Simulation summary

clean Mo(110) compared with amorphous SiO2 with an OH density of 4.1 nm⁻², initial uptake of (diisopropylamino)silane with no inhibitor, P_prec = 10 Pa by transition-state theory on r2SCAN+rVV10 (no better than guessing on published processes) (remark: this method missed its lab check on sticking probabilities; first steps on ideal surfaces, not a film's selectivity; one patch of a glass that a learned potential made; the reference surface relaxed to a lower form; the slab has a lower form; this approach missed its lab check on selectivity; uptake on Mo(110) may be too high) -> log10 of the uptake rate on Mo(110) over that on SiO2 (150 °C) 0.0, log10 of the uptake rate on Mo(110) over that on SiO2 (250 °C) 0.4, log10 of the uptake rate on Mo(110) over that on SiO2 (350 °C) 1.2